{"compound": "F/a-Al2O3 at 7.2 F atoms nm⁻²", "system": "surface Al atom (bonded to F and 4 O, and to As of the adsorbate; 1.8 Å below the adsorbate-free surface's top heavy atom) beside intact adsorbed AsH3, surface coverage 0.90 nm⁻²", "method": "PBEsol ΔSCF on r2SCAN+rVV10 geometries", "remark": "its lab check passed, but had no case like this; one small patch, and a learned potential made the glass; the surface is metastable, as it has a lower form; its calibration, in a metal, may not carry over", "Al 2p3/2 core-level binding energy (CLBE, from the surface's pre-adsorption vacuum level, aligned to one measured peak) [eV]": 81.41}
{"compound": "bare monoclinic HfO2(001)", "system": "surface Hf atom (bonded to 6 O, and to O of the adsorbate; 1.1 Å below the adsorbate-free surface's top heavy atom) beside intact adsorbed Si(OEt)4, coverage 0.95 per nm²", "method": "r2SCAN+rVV10", "remark": "the surface is metastable, as it has a lower form; partly dissociated, with a bond stretched by over 18%; at best metastable, as a reacted form is lower", "length of the shortest hafnium–oxygen bond [Å]": 2.03, "max. Hf-O bond distance [Å]": 2.32, "r(Hf_surf–O_ads) [Å]": 2.32}